First-principles data

## tetragonal Sn2Hf2Sc2C (I4/mmm, tetragonal)
r²SCAN results
Drude plasma frequency: 2.58 eV
√⟨v_F²⟩: 2.76 ×10⁵ m/s
ρ·λ: 21.4 ×10⁻¹⁶ Ω m²
ħω_p,min: 2.36 eV
maximum plasma energy ħω_p: 2.69 eV
ρλ along the most favorable axis: 19.0 ×10⁻¹⁶ Ω m²

## Tl2MgNp3O12 (C2/m)
r2SCAN shifted to the HSE06 gap results
static refractive index n(0): 2.08
optical permittivity ε_opt: 4.33
refractive index n (λ = 589 nm): 2.16
long-wavelength birefringence: 0.080
birefringence (λ = 589 nm): 0.128
direct-transition absorption onset at α = 1 × 10⁴ cm⁻¹: 2.61 eV

## cubic Pb4Li3CsCl12 (Im-3, cubic)
r2SCAN+rVV10 results
E above hull: 89 meV per atom
cohesive energy per atom: 3.36 eV per atom
mass per unit volume: 4.12 g/cm³
SOC-corrected formation energy: -1.609 eV per atom

## orthorhombic C5H4ClN3O2 (Pnma, orthorhombic)
r2SCAN+rVV10 results
E(VB) − E(VB−1): 0.00 eV

## monoclinic MgSrBr4 (P2/m, monoclinic)
HSE results
calculated Eg: 4.86 eV

## monoclinic NpSrTl2S4 (P2/m, monoclinic)
r2SCAN+rVV10 results
calculated Eg: 0.68 eV

## tetragonal CuFr2F8 (I4/mmm, tetragonal)
r²SCAN results
Vzz(Fr): 0.91 ×10²¹ V/m²
(Vxx − Vyy)/Vzz at the Fr site: 0.00
Vzz(Cu): -13.1 ×10²¹ V/m²
(Vxx − Vyy)/Vzz at the Cu site: 0.00
Cu NQCC (absolute value): 69.9 MHz
highest pure quadrupole resonance frequency of copper: 34.9 MHz

## tetragonal Gd2VO8As (I-4m2, tetragonal)
r2SCAN shifted to the HSE06 gap results
direct-transition absorption onset at α = 1 × 10⁴ cm⁻¹: 5.11 eV
calculated E_onset − Eg: 0.06 eV
direct-transition absorption onset at α = 10 × 10⁴ cm⁻¹: 5.41 eV
589 nm absorption coefficient due to k-conserving transitions: 0.00 per μm
η_max of an ideal 0.5 μm thick solar cell (direct transitions only): 0.0 %

## PaPu2F12 (C2/m)
r2SCAN+U results
density of electronic states at εF: 0.61 per eV per atom

## orthorhombic V2Si (Pnma, orthorhombic)
r²SCAN results
imaginary part of the interband dielectric function at 0.5 eV: 65
imaginary part of the interband dielectric function at 0.75 eV: 53
imaginary part of the interband dielectric function at 1 eV: 38
imaginary part of the interband dielectric function at 1.25 eV: 35
imaginary part of the interband dielectric function at 1.5 eV: 29
imaginary part of the interband dielectric function at 2 eV: 27

## tetragonal Al3ZnPt4Y2 (P-4m2, tetragonal)
r²SCAN results
shortest Pt–Al distance: 2.45 Å
shortest Pt–Zn distance: 2.56 Å
shortest Y–Pt distance: 3.10 Å

## cubic IrNaRb2H6 (Fm-3m, cubic)
r²SCAN results
E_coh with spin-orbit coupling: 2.72 eV per atom

## monoclinic KB3SeO7 (P21/c, monoclinic)
HSE results
calculated minimum direct band gap: 6.03 eV
calculated Eg (with SOC): 6.02 eV

## tetragonal W2Sr3N6 (I4/mmm, tetragonal)
HSE results
calculated Eg (with SOC): 0.00 eV

## Ba2PrUO6 (I4/m)
r2SCAN+U results
net magnetisation without the 4f contribution: 0.00 μB per formula unit

## tetragonal Zn4Ag3Sc (P4/mmm, tetragonal)
r²SCAN results
hyperbolic bandwidth: 0.00 eV
mean imaginary part of the interband dielectric function from 800 to 2500 nm: 40

## rhombohedral ZrU3Na4N8 (R-3m, rhombohedral)
r²SCAN results
me* (DOS): 16 m₀
effective density of states in the conduction band at 300 K: 1.5e+21 cm⁻³
energy distance to the next-lowest conduction band with the same spin orientation: 0.00 eV
mdh*: 27 m₀
valence band effective density of states Nv at 300 K: 3.5e+21 cm⁻³
VB1–VB2 splitting in the spin channel of the VBM: 0.00 eV

## CsK2Mn(PO4)2 (C2/m)
HSE results
magnitude of the largest Mn magnetic moment within atomic spheres: 3.39 μ_B

## monoclinic MoCrNa2O4 (P2/m, monoclinic)
r2SCAN+U results
me* (DOS): 1.7 m₀
effective density of states in the conduction band at 300 K: 5.5e+19 cm⁻³
energy distance to the next-lowest conduction band with the same spin orientation: 0.37 eV
effective mass of holes: 3.9 m₀
mdh*: 15 m₀
valence band effective density of states Nv at 300 K: 1.4e+21 cm⁻³

## CoFe3Sb2(PO4)6 (R3)
r2SCAN+U results
11 component of the elastic stiffness tensor in Voigt notation: 107 GPa
12 component of the elastic stiffness tensor in Voigt notation: 2.2 GPa
13 component of the elastic stiffness tensor in Voigt notation: 54.2 GPa
33 component of the elastic stiffness tensor in Voigt notation: 79.0 GPa
44 component of the elastic stiffness tensor in Voigt notation: 35.3 GPa
14 component of the elastic stiffness tensor in Voigt notation: -1.0 GPa

## orthorhombic Cu5NiGe2 (Pbam, orthorhombic)
r²SCAN results
Vzz(Ni): -5.02 ×10²¹ V/m²
(Vxx − Vyy)/Vzz at the Ni site: 0.08
Ni NQCC (absolute value): 19.7 MHz
highest pure quadrupole resonance frequency of nickel: 9.84 MHz
Vzz(Ge): 2.78 ×10²¹ V/m²
(Vxx − Vyy)/Vzz at the Ge site: 0.23

## trigonal PrLi3P2 (P-3m1, trigonal)
r2SCAN shifted to the HSE06 gap results
static refractive index n(0): 3.28
optical permittivity ε_opt: 10.7
refractive index n (λ = 589 nm): 3.84
long-wavelength birefringence: 0.024
birefringence (λ = 589 nm): 0.219
direct-transition absorption onset at α = 1 × 10⁴ cm⁻¹: 1.36 eV

## orthorhombic MoSrO4 (Cmcm, orthorhombic)
r²SCAN results
effective electron mass in the c direction: 1.5 m₀
electron effective mass along b: 1.6 m₀
me* along a: 2.0 m₀

## hexagonal SrBa2Si6 (P6/mmm, hexagonal)
r²SCAN results
ΔEf: -0.37 eV per atom